Simulation summary

crystal, space group, functional, ρ(300 K) [μΩ cm]
Ge₂Rh, Pnnm, DFT (PBEsol), 24